Computed values

one-shot HSE06 on r²SCAN+rVV10 orbitals and geometries predicts that an unsupported 6-cation-layer ZrO₂ (111) slab cleaved from the monoclinic P21/c phase (unpassivated slab, 1 Ti in place of Zr per 49 Å² in-plane cell, dopants in the second cation plane from the surface) (remark: the same calculation in r2SCAN+rVV10 missed its lab check) has a segregation energy from the film's middle (negative if favorable) of -0.188 eV per Ti.